Calculated properties

| formula | case | theory | remark | impurity segregation energy with respect to a substitutional lattice site in bulk Al3Sc (negative if bound) [eV] |
|---|---|---|---|---|
| Mg substituting for Sc at the Σ5 (210)[001] symmetric tilt grain boundary in L12 Al3Sc | substituting on the most open Sc site, one solute atom per 1.12 nm² | r2SCAN | not checked against measurements | -0.45 |